ordered Rb2Se0.5Te0.5 (R-3m)
functional: PET-OMat-S+D3(BJ) (machine-learned potential)
bulk modulus: 14 GPa

Mg2Zn2SSe3 (R3m), in the Cd2Zn2SSe3 lattice
functional: HSE06
theoretical band gap: 2.55 eV